DFT results

Crystal & Symmetry & System & Theory & Remark & Result \\
\hline
Pd2Si (palladium silicide) & P-62m & Sb diffusing by the vacancy mechanism, substitutional on the Pd site, paired with a Pd vacancy, chemical potentials limited by the elemental phases or spontaneous vacancy formation, competing compounds neglected & optB86b-vdW on r²SCAN geometries & the same calculation in r2SCAN missed its lab check; the whole cell distorts, so it may depend on the cell's size; an upper bound; diffusion in real samples may be far faster & Q with thermal equilibrium vacancies (Pd-rich limit) 2.43 eV; Q with thermal equilibrium vacancies (Si-rich limit) 1.42 eV \\
Ti2N & P42/mnm & K migration by the vacancy mechanism, on Ti's site, paired with a vacancy of Ti, rich limits set by the pure elements or spontaneous vacancies, ignoring other compounds & RPBE on r²SCAN geometries & the same calculation in r2SCAN missed its lab check; diffusion in real samples may be far faster & Q with thermal equilibrium vacancies (Ti-rich limit) 5.01 eV; Q with thermal equilibrium vacancies (N-rich limit) 3.23 eV \\
W2C & P-31m & Bi migration by the vacancy mechanism, on W's site, paired with a vacancy of W, rich limits set by the pure elements or spontaneous vacancies, ignoring other compounds & PBEsol on r²SCAN geometries & the same calculation in r2SCAN missed its lab check; diffusion in real samples may be far faster & Q with thermal equilibrium vacancies (W-rich limit) 3.95 eV; Q with thermal equilibrium vacancies (C-rich limit) 3.85 eV \\
Ti3SiC2 (titanium silicon carbide) & P63/mmc & Sn diffusing by the vacancy mechanism, Si-site substitutional–vacancy pair, vacancy also on the Si site & PBEsol on r²SCAN geometries & the same calculation in r2SCAN missed its lab check; diffusion in real samples may be far faster & diffusion activation energy at the equilibrium vacancy concentration, bulk Si reference 3.35 eV \\